Simulation summary

Task: estimate the r²SCAN+rVV10 result for an O atom (in C2H5O3Zn; bonded to 2 O) of the adsorbed product of the step O-ZnEt* + O3 → O-Zn(CH2CH2-OOOH)* (earlier: ZnEt2 binds at O-H and loses Et as C2H6) on hydroxylated wurtzite ZnO(0001) (5.6 bridging OH/nm²) (adsorbed at an areal density of 0.92/nm²) (remark: the slab has an unscreened polarization field; the product may have lower forms).
Answer: shortest bond length O-O 1.42 Å, longest bond length O-O 1.47 Å and height above the adsorbate-free surface's top heavy atom 1.0 Å